Computed values

| compound | case | theory | remark | bottleneck energy of the easiest permeation path through the glass, relative to the permeant in vacuum [eV] | diffusion barrier (highest point on the lowest-barrier path through the glass, relative to the lowest-energy site) [eV] | ZPE correction to the activation energy of permeation [eV] |
|---|---|---|---|---|---|---|
| amorphous-phase GeS2 | one NH3 molecule, at the bottleneck in one periodic cell, closest contact 2.23 Å between N of the gas and Ge of the glass, opening centred 2.23 Å from the nearest atom of the undisturbed structure | r2SCAN+rVV10 | not checked against measurements; a learned potential made the glass; a lower path may be missing | -0.06 | 1.04 | 0.09 |